We ran LAK on r2SCAN geometries on the 36 Ga atoms in amorphous Ga-Zn oxide (Ga:Zn = 1:1) (defect-free, quenched sample 3) (remark: such values missed their lab check; a learned potential made the glass) and found that its mean absolute ⁷¹Ga quadrupolar coupling constant C_Q over all sites is 16.5 MHz, its average absolute nuclear quadrupole coupling constant (C_Q) of ⁷¹Ga for the 28 sites with 4-fold oxygen coordination is 15.6 MHz and its average absolute nuclear quadrupole coupling constant (C_Q) of ⁷¹Ga for the 8 sites with 5-fold oxygen coordination is 19.7 MHz.

We ran r2SCAN with semicore states on the 36 Ga atoms in In-Ga-O in the amorphous phase (In:Ga at. ratio 1:1) (undefected host, quenched structure no. 5) (remark: such values missed their lab check; a learned potential made the glass) and found that its mean absolute ⁷¹Ga quadrupolar coupling constant C_Q over all sites is 17.6 MHz, its average absolute nuclear quadrupole coupling constant (C_Q) of ⁷¹Ga for the 23 sites with 4-fold oxygen coordination is 19.0 MHz and its average absolute nuclear quadrupole coupling constant (C_Q) of ⁷¹Ga for the 11 sites with 5-fold oxygen coordination is 15.6 MHz.